hybrid DFT (HSE06) gives MoSe2Te2V (P3m1, trigonal) a magnetic moment of 0.17 μB/atom.
DFT (r2SCAN) predicts that CoMoNiW (P4/nmm, tetragonal) (superlattice with 1/1 periodicity) has a magnetic moment of 0.25 μB/atom.
HSE12 gives MnCoFe6Pd2Ni2 (Pm) (1 + 1 superlattice) a magnetic moment of 2.21 μB/atom.
optB88-vdW+SOC predicts that CoNiPd2Pt2 (P4mm, tetragonal) (superlattice with 1/1 periodicity) has a magnetic moment of 0.64 μB/atom.